| Formula | Space group | System | Functional | Remark | Result |
|---|---|---|---|---|---|
| Mg7InSn2 | I4/mmm | (100) surface, 9.6 Å film | PBEsol | - | density of electronic states g(E) within roughly 0.2 eV on either side of the Fermi level 0.324 states/eV per atom |
| CaRh₂Si₂ | I4/mmm, No. 139 | (100) slab, 4.0 Å film | r²SCAN+SOC | doubtful | density of electronic states g(E) within roughly 0.2 eV on either side of the Fermi level 0.556 states/eV per atom |
| Y₂Rh₂Zn | C2/c, No. 15 | (100) slab, 19.1 Å film | r2SCAN | - | density of electronic states g(E) within roughly 0.2 eV on either side of the Fermi level 0.536 states/eV per atom |
| Ti₂PdN | P6₃/mmc, No. 194 | (112̄0) slab, 7.4 Å film | r2SCAN | - | density of electronic states g(E) within roughly 0.2 eV on either side of the Fermi level 0.729 states/eV per atom |
| MoRuAl4 | Cmmm | - | r2SCAN | - | density of electronic states g(E) within roughly 0.2 eV on either side of the Fermi level 0.865 states/eV per atom |
| MoRh₃Al₂ | P4/mmm, No. 123 | (110) slab, 6.1 Å film | r²SCAN+rVV10 | - | density of electronic states g(E) within roughly 0.2 eV on either side of the Fermi level 0.658 states/eV per atom |
| TaV₂N | C2/m, No. 12 | - | LDA | - | density of electronic states g(E) within roughly 0.2 eV on either side of the Fermi level 0.614 states/eV per atom; Fermi-surface average of vF 3.166 10⁵ m/s |
| TiNb₂Mn₃ | P4/mmm, No. 123 | (110) slab, 8.5 Å film | AM05 | doubtful | density of electronic states g(E) within roughly 0.2 eV on either side of the Fermi level 1.029 states/eV per atom |
| Pd₈AuIn₂ | C2/m, No. 12 | (001) slab, 18.1 Å film | r²SCAN+SOC | - | density of electronic states g(E) within roughly 0.2 eV on either side of the Fermi level 0.536 states/eV per atom |
| V4Cr | R-3m | (10-11) surface, 6.9 Å film | r2SCAN | - | density of electronic states g(E) within roughly 0.2 eV on either side of the Fermi level 1.229 states/eV per atom |
| Ca₄Au₂Ge | R3̄m, No. 166 | (101̄1) slab, 12.9 Å film | r²SCAN+rVV10 | - | density of electronic states g(E) within roughly 0.2 eV on either side of the Fermi level 0.411 states/eV per atom |
| MnSnSe₄ | P2/m, No. 10 | - | r²SCAN+rVV10 | - | density of electronic states g(E) within roughly 0.2 eV on either side of the Fermi level 0.164 states/eV per atom; degree of spin polarisation around EF 39.95 %; max. atomic spin moment ms 3.425 Bohr magnetons |